Calculated properties

Within PET-MAD-S 1.6 (machine-learned potential), ordered Ta₁.₅Nb₁.₅S₄ (Pm, monoclinic) is found to have a bulk modulus K of 89 GPa.